Computed values

An Ir_Sc center in cubic scandia (on the 8a site with 6 O neighbours at a mean 2.12 Å) was studied in G0W0@r2SCAN + r2SCAN relaxation energies (remark: spin-orbit coupling matters here, and is left out; less sure for a partly filled d or f shell; the host's gap may be too narrow; not converged with the cell's size; not checked against measurements), where its ε(+/0) − Ev equals 2.57 eV.
the polar Pca2₁ phase of HfO2 with 3.12 cat.% Sc and 3.12 cat.% P (stress-free, one quasi-random Hf30ScPO64 cell, uniform polarization reversal with the polar and spacer layers swapping roles) was studied in DFT (PBEsol) (remark: the same calculation in r2SCAN+rVV10 missed its lab check; another path to the same state is lower; real films switch at far lower fields), where its forward intrinsic coercive field (maximum-slope estimate from the switching path) equals 16.2 MV/cm and its intrinsic Ec from the steepest slope of the path (backward) equals 21.1 MV/cm.
An N atom (in NH2; bonded to 2 H, and to Ga of the surface) of the adsorbed product of the step NH3 → NH2* + H* (NH3 dissociates at a bond to H) on bare GaAs(110) (coverage 0.74 per nm²) was studied in r2SCAN ΔSCF on r2SCAN+rVV10 geometries (remark: not checked against measurements; the product may have lower forms), where its EB(N 1s) − EB(N 1s of N bonded to 3 H in gas-phase NH3) equals -3.66 eV, its N 1s binding-energy shift excluding final-state relaxation, relative to N coordinated to 3 H in gaseous NH3 equals -0.19 eV and its final-state component ΔE_final of the N 1s shift from N bonded to 3 H in NH3 gas equals -3.47 eV.
Within HSE06 on r2SCAN geometries, Hf_i at the 30° Shockley partial in silicon (#227) (Burgers vector 1/6⟨112⟩, line along ⟨110⟩, glide plane (111), core structure: glide set, with its core atoms paired along the line, one defect per 15.4 Å of line) (remark: not checked against measurements) is found to have an equilibrium charge state q at the dislocation core for EF = E_VBM + Eg/2 of 1 e, an equilibrium charge state q in the bulk for EF = E_VBM + Eg/2 of 1 e, a charge transition level ε(+2/+1) at the dislocation core, relative to the bulk VBM of 0.39 eV, a charge transition level ε(+1/0) at the dislocation core, relative to the bulk VBM of 0.70 eV, a (+3/+2) transition level above the bulk valence band maximum for the defect in bulk material of 0.07 eV and a (+2/+1) transition level above the bulk valence band maximum for the defect in bulk material of 0.25 eV.